{"compound": "K₁₀PdPtAg₂O₄", "space_group": "I4/mmm", "method": "PBEsol", "energy of mixing from K5PtAgO2 and K5PdAgO2 in the P4/mmm structure [meV/atom]": -0.281}